| crystal | case | theory | remark | energy relative to the polar Pca21 phase [meV per formula unit] |
|---|---|---|---|---|
| orthorhombic antipolar HfO2 (space group No. 61, Pbca) containing praseodymium on 6.25% of its cation sites and charge-balancing oxygen vacancies on 1.56% of its O sites | fully relaxed Hf30Pr2O63 supercell, one special quasi-random structure | r2SCAN+rVV10 | not checked against measurements | -12.0 |
| monoclinic (P21/c) ZrO2 with La on 9.38% of the cation sites and V on 9.38% of the cation sites | stress-free, one quasi-random Zr26La3V3O64 cell | DFT-LDA | not checked against measurements; the polar phase is strongly distorted | 12.5 |